First-principles data

With hybrid DFT (HSE06), we obtain for orthorhombic BaCuLaS$_{2}$Se (Cmcm) a unit-cell parameter a of 4.188 angstrom, a b lattice parameter of 13.81 angstrom, a c lattice constant of 11.12 angstrom, a crystal density of 4.984 g/cc and a ⟨d$_{NN}$⟩ of 2.618 angstrom.
With DFT (PBEsol), we obtain for tetragonal Mg$_{2}$Nb$_{2}$Ti (I4/mmm) a calculated E$_{g}$ of 0.0 eV.